DFT-LDA gives Ba2ScTaO6 [P4/mmm] a volume of 13.4 Å³ per atom.
GGA-PBE predicts that monoclinic Cd$_{2}$MnZnTe$_{4}$ [Cm] (+3% [100] uniaxial strain, lateral dimensions fixed) has a net magnetic moment of 0.62 μB per atom.
HSE06@PBE gives monoclinic Y$_{2}$Al$_{3}$BN$_{6}$ [Cm] a computed smallest direct gap of 3.511 eV.
HSE06@PBE predicts that Ge3Si3N8 [R-3m] (+1.5% biaxial strain in the (0001) plane) has a computed smallest direct gap of 2.765 eV.